Simulation summary

## Mn<sub>3</sub>Na<sub>2</sub>O<sub>8</sub>V (R-3m, rhombohedral), at 8 gigapascals
WC results
density of states within about 0.4 eV of the Fermi level: 0.466 states/eV per atom
spin polarisation near the Fermi level: 6.14 %
largest spin moment on one atom: 2.335 μB

## AgCuPdSb (F-43m, cubic)
WC results
computed band gap: 0.00 eV

## MoN<sub>4</sub>W<sub>2</sub>Zr (P2/m, monoclinic)
PBEsol results
formation energy: -0.77 eV per atom

## ordered HfSe<sub>0.75</sub>S<sub>1.25</sub> (P3m1, trigonal)
PBEsol+D3(BJ) results
energy relative to the Cm order with 58% unlike pairs: -1.791 meV/atom